formula	space group	functional	e-ph coupling parameter for 0.1 excess electrons per atom using the r²SCAN functional	r2SCAN logarithmically averaged phonon energy ħω_log with 0.1 added electrons per atom [meV]	r2SCAN superconducting transition temperature from anisotropic theory with 0.1 added electrons per atom [K]	Tc at 0.1 e/atom electron doping (r2SCAN) [K]
Rb2PdBi2	No. 63	r²SCAN	0.41	5.4	0.3	0.2
ordered GaSb0.75As0.25	No. 215	r²SCAN	0.75	7.8	3.4	3.3